Computed values

At the DFT-PBEsol level, tetragonal ordered Mg₀.₂₅Cd₀.₂₅Hg₀.₂₅Zn₀.₂₅S [I-4, tetragonal] shows a compression modulus of 64 GPa.